Simulation summary

According to HISS+SOC, a S_Se center (site 2 of 3) in a sheet of Hf2PtSe3Te3 (1 out of 9) has a calculated widest gap in the density of states around EF of 0.922 eV and a calculated gap between the highest occupied and lowest unoccupied levels of 0.922 eV.

At the HSE06+D3(BJ) level, a Ga_Cd center (site 1 of 2) in MgCd2Sn3O6 (P1) (1 out of 4) shows a calculated widest gap in the density of states around EF of 2.256 eV and a calculated gap between the highest occupied and lowest unoccupied levels of 0.000 eV.

At the N12-SX level, Al6Ge5 (R-3c) shows a calculated widest gap in the density of states around EF of 0.804 eV and a calculated gap between the highest occupied and lowest unoccupied levels of 0.804 eV.

According to HSE, a neutral Rb vacancy in RbHg2InTe4 (I222) (32-atom cell) has a calculated widest gap in the density of states around EF of 1.637 eV and a maximum spin magnetic moment on a single atom of 0.069 Bohr magnetons.

At the TASK level, a S_Se center (next to 2 Pt and 1 Sn) in SnPtSe4 (C2/m) (1 out of 24) shows a calculated widest gap in the density of states around EF of 1.040 eV and a calculated gap between the highest occupied and lowest unoccupied levels of 1.040 eV.

According to HISS, a Fe_Ta⁰ center in Ba2FeTaO6 (barium iron tantalate) (Fm-3m) (40 atoms per supercell) (remark: not the ground state) has a calculated widest gap in the density of states around EF of 1.563 eV, a calculated gap between the highest occupied and lowest unoccupied levels of 1.563 eV, a cell spin magnetic moment of 23 Bohr magnetons and a maximum spin magnetic moment on a single atom of 4.305 Bohr magnetons.

At the DFT-LDA level, a Li_K center in RbKHgTe (F-43m) (1 out of 8) shows a calculated widest gap in the density of states around EF of 1.624 eV and a calculated gap between the highest occupied and lowest unoccupied levels of 1.624 eV.

At the GGA-PBEsol level, KNaHg2Br6 (R-3) shows a calculated widest gap in the density of states around EF of 2.153 eV and a calculated gap between the highest occupied and lowest unoccupied levels of 2.153 eV.